DFT results

Compound  System  Theory  Remark  Result
amorphous In-Zn mixed oxide with a molar In-to-Zn ratio of 5:1  In atom (bonded to 6 O; 3.46 Å from the defect) at an O vacancy holding one H (charge +1; as H on metal; the missing O was bonded to 4 In; nearest metals In at 2.0 Å, In at 2.3 Å, In at 2.5 Å, In at 2.9 Å and Zn at 3.4 Å)  LAK on r2SCAN geometries  such values missed their lab check, which had only other elements; a learned potential made the glass  quadrupole coupling C_Q of ¹¹⁵In -132 MHz
amorphous In-Ga-Zn oxide (In:Ga:Zn = 10:1:1)  In atom (bonded to 6 O; to 5 O without the defect; 2.69 Å from the defect) at interstitial H (charge -1; as a hydroxyl; nearest metals In at 2.5 Å, In at 2.6 Å, In at 2.7 Å, In at 2.7 Å and In at 3.0 Å)  LAK on r2SCAN geometries  such values missed their lab check, which had only other elements; a learned potential made the glass; it may ionize in a larger cell; metals trap two of the electrons, and in HSE06 such forms are almost never as stable as charge +1; includes a lasting rearrangement of the glass  quadrupole coupling C_Q of ¹¹⁵In 230 MHz
amorphous In-Ga mixed oxide with a molar In-to-Ga ratio of 3:1  In atom (with a share of the trapped electrons; neighbours O at 2.07, 2.22 and 2.33 Å; nearest metal In at 3.06 Å; 4.11 Å from the defect) at interstitial H (charge -1; as a hydroxyl; nearest metals In at 2.3 Å, In at 2.4 Å, In at 2.7 Å, In at 2.9 Å and In at 2.9 Å)  HSE06 on r2SCAN geometries  such values missed their lab check, which had only other elements; a learned potential made the glass; metals trap two of the electrons, and in HSE06 such forms are almost never as stable as charge +1  quadrupole coupling C_Q of ¹¹⁵In -376 MHz; field-gradient asymmetry η 0.47
amorphous In-Ga mixed oxide with a molar In-to-Ga ratio of 2:1  In atom (bonded to 7 O; 2.80 Å from the defect) at interstitial H (charge +1; as a hydroxyl; nearest metals In at 2.3 Å, In at 2.5 Å, In at 2.8 Å, In at 2.8 Å and In at 2.8 Å)  LAK on r2SCAN geometries  such values missed their lab check, which had only other elements; a learned potential made the glass  quadrupole coupling C_Q of ¹¹⁵In 242 MHz
amorphous In-Zn mixed oxide with a molar In-to-Zn ratio of 2:1  In atom (bonded to 5 O; 2.49 Å from the defect) at an O vacancy holding one H (charge -1; as H on metal; the missing O was bonded to 2 In and 2 Zn; nearest metals Zn at 2.1 Å, Zn at 2.2 Å, In at 2.5 Å, In at 2.5 Å and In at 3.2 Å)  r2SCAN  such values missed their lab check, which had only other elements; a learned potential made the glass; the structure isn't a minimum in HSE06; it may ionize in a larger cell; metals trap two of the electrons, and in HSE06 such forms are almost never as stable as charge +1; includes a lasting rearrangement of the glass  quadrupole coupling C_Q of ¹¹⁵In 242 MHz; field-gradient asymmetry η 0.65